First-principles data

According to r2SCAN+rVV10, an O atom (in O3; bonded to O, and to Si of the surface) of reacted O3 (turned into CH3O3 (with CH3 from the slab, on Si)) on SiO₂(101) (α-cristobalite, OSiMe3: 2.4 nm⁻², OH: 2.4 nm⁻²) (coverage 0.61 per nm²) (remark: one of several forms of this termination; other products may be lower) has a bonded O–O distance of 1.47 Å, a length of the O-Si bond to the substrate of 1.69 Å and a height along the surface normal, measured from the adsorbate-free slab's topmost heavy atom of -0.2 Å.

According to PBEsol at r2SCAN's lattice, the O self-interstitial in alpha-alumina (charge 0, C2 symmetry) has an O-O bond distance at the defect site of 1.469 Å.